DFT results

Compound, Space group, Case, Method, Defect formation energy [eV]
tetragonal Hf-Pt compound Hf₅Pt₃, I4/mcm, "neutral vacant hafnium site (Va_Hf) (4-fold site), Hf-rich limit, 32-atom supercell", PET-OMat-S (machine-learned potential), 1.44